DFT results

decomposition of O3* into O2* and O* over Rh(211) with MeCp preadsorbed at 1.7 × 10¹⁴ cm⁻², 1.78 nm² cell; r²SCAN+rVV10//rev-vdW-DF2 (remark: the same calculation in rev-vdW-DF2 missed its lab check on clean surfaces' barriers; the layer has a lower arrangement that the search missed; no saddle was found on the path; the slab's lower magnetic state isn't used); highest energy on the proposed pathway, relative to the vapour-phase reactant: -3.59 eV
reaction AlH3(N(CH3)3)* → AlH2(N(CH3)3)* + H* on Al-terminated Al3Ta(110) precovered with 17.9 Ta per nm², 1.4 nm² cell; optB88-vdW//rev-vdW-DF2 (remark: the same calculation in rev-vdW-DF2 missed its lab check on clean surfaces' barriers; no saddle, as the path falls straight to the products); highest energy on the proposed pathway, relative to the vapour-phase reactant: -3.89 eV
O3* → O2* + O* on Ru(10-15) precovered with 8.9 O/nm², 1.35 nm² cell; RPBE//rev-vdW-DF2 (remark: the layer rearranges into a higher form than its reference, and a lower one may exist; the search may have missed a lower arrangement of the layer; the barrier may be far too high, as the top wasn't joined to the reactant; any barrier to entering the layer is left out; no saddle, as the path falls straight to the products); highest energy on the proposed pathway, relative to the vapour-phase reactant: -1.23 eV
dissociation of adsorbed Co(CO)3(NO) into adsorbed Co(CO)2(NO) and CO on the Co/Si-terminated CoSi(100) surface already bearing 3.4 CO per nm², 1.17 nm² cell; optB88-vdW//rev-vdW-DF2 (remark: the same calculation in rev-vdW-DF2 missed its lab check on clean surfaces' barriers; no saddle, as the path falls straight to the products; further bonds break past the saddle); highest energy on the proposed pathway, relative to the vapour-phase reactant: -2.00 eV
the reaction SiH2(CH3)2* → SiH(CH3)2* + H* on Pt(111); rev-vdW-DF2 (remark: this method missed its lab check; it probably has a faster way to split; no saddle was found on the path; a reactant or product has no intact minimum); highest energy on the proposed pathway, relative to the vapour-phase reactant: -0.39 eV
the reaction O3* → O2* + O* on Ni(111); optB88-vdW//rev-vdW-DF2 (remark: the same calculation in rev-vdW-DF2 missed its lab check; it probably has a faster way to split; no saddle, as the path falls straight to the products; further bonds break past the saddle); highest energy on the proposed pathway, relative to the vapour-phase reactant: -3.07 eV
the reaction RuO4* → RuO3* + O* on Ru/Si-terminated CsCl-type RuSi(110) precovered with 7.2 CH3 per nm², 0.97 nm² cell; rev-vdW-DF2 (remark: this method missed its lab check on clean surfaces' barriers; the surface itself rearranges; no saddle, and the path may rise further); highest energy on the proposed pathway, relative to the vapour-phase reactant: -3.69 eV
SiBr2I2(ads) → SiBr2I(ads) + I(ads) on TiSi(210) (Si termination, b < c < a setting); optB88-vdW//rev-vdW-DF2 (remark: the same calculation in rev-vdW-DF2 missed its lab check; it probably has a faster way to split; no saddle, as the path falls straight to the products; further bonds break past the saddle); highest energy on the proposed pathway, relative to the vapour-phase reactant: -2.26 eV
elementary step Al(CH3)2Cl* ⟶ Al(CH3)Cl* + CH3* on Al3Ti(110) (Al termination) precovered with 8.6 CH3/nm², 1.4 nm² cell; rev-vdW-DF2 (remark: this method missed its lab check on clean surfaces' barriers; the layer has a lower arrangement that the search missed; the surface itself rearranges; the layer rearranges into a lower form than its reference; the layer is metastable; no saddle, as the path falls straight to the products; a reactant or product has no intact minimum); highest energy on the proposed pathway, relative to the vapour-phase reactant: 0.76 eV
SiH2Cl2(ads) → SiHCl2(ads) + H(ads) on TaSi2(10-12) (Si termination, Br precoverage 7.9 nm⁻²), 1.53 nm² cell; optB88-vdW//rev-vdW-DF2 (remark: the same calculation in rev-vdW-DF2 missed its lab check on clean surfaces' barriers; the layer has a lower arrangement that the search missed; the surface itself rearranges; the layer rearranges into a higher form than its reference, and a lower one may exist; may include a further rebuilding of the surface; the barrier may be far too high, as the top wasn't joined to the reactant; no saddle, as the path falls straight to the products); highest energy on the proposed pathway, relative to the vapour-phase reactant: 1.36 eV
the reaction Si3H8* → SiH3SiH2SiH2* + H* on Si-terminated NbSi2(10-12) precovered with 5.2 I per nm², 1.53 nm² cell; optB88-vdW//rev-vdW-DF2 (remark: the same calculation in rev-vdW-DF2 missed its lab check on clean surfaces' barriers; the surface itself rearranges; the layer rearranges into a higher form than its reference, and a lower one may exist; any barrier to entering the layer is left out; no saddle, as the path falls straight to the products); highest energy on the proposed pathway, relative to the vapour-phase reactant: -0.46 eV
reaction AlH3(N(CH3)3)* → AlH3* + N(CH3)3* on Al/Sc-terminated Al3Sc(111) precovered with 5.2 I per nm², 1.16 nm² cell; rev-vdW-DF2 (remark: this method missed its lab check on clean surfaces' barriers; no saddle was found on the path); highest energy on the proposed pathway, relative to the vapour-phase reactant: 0.00 eV; E_top − E_top(clean surface) for the proposed reaction path, both vs. gas phase: 0.84 eV